Simulation summary

Formula	Method	Remark	Result
a single Ni adatom on Si(111), with one F on each top Si atom	transition-state theory on rev-vdW-DF2 with r2SCAN+rVV10's prefactor	the same calculation in r2SCAN+rVV10 missed its lab check on barriers; it lies within the top layers, so is no ordinary adatom; the saddle lies beneath the surface; an idealized termination	adatom hop rate per path along the easy diffusion direction at 25 °C 4.9e+09 s⁻¹; adatom hop rate per path along the easy diffusion direction at 100 °C 2e+10 s⁻¹; adatom hop rate per path along the easy diffusion direction at 250 °C 9.6e+10 s⁻¹; adatom hop rate per path along the easy diffusion direction at 400 °C 2.3e+11 s⁻¹
single Co adatom on Cu(100) with Pb in a quarter of its top layer	transition-state theory on PBEsol with r2SCAN+rVV10's prefactor	not checked against measurements; the adatom is metastable, as it's lower once it enters or rearranges the surface; the added element's arrangement is assumed	adatom hop rate per path along the easy diffusion direction at 25 °C 440 s⁻¹; adatom hop rate per path along the easy diffusion direction at 100 °C 44000 s⁻¹; adatom hop rate per path along the easy diffusion direction at 250 °C 8.2e+06 s⁻¹; adatom hop rate per path along the easy diffusion direction at 400 °C 1.5e+08 s⁻¹
isolated In adatom on Os(0001)	transition-state theory on PBEsol with r2SCAN+rVV10's prefactor	the same calculation in r2SCAN+rVV10 missed its lab check on barriers	adatom hop rate per path along the easy diffusion direction at 25 °C 4e+10 s⁻¹
a single Au adatom on Nb(100)	transition-state theory on RPBE with r2SCAN+rVV10's prefactor	the same calculation in r2SCAN+rVV10 missed its lab check on barriers	adatom hop rate per path along the easy diffusion direction at 25 °C 48000 s⁻¹; adatom hop rate per path along the easy diffusion direction at 100 °C 1.5e+06 s⁻¹; adatom hop rate per path along the easy diffusion direction at 250 °C 7.8e+07 s⁻¹; adatom hop rate per path along the easy diffusion direction at 400 °C 6.9e+08 s⁻¹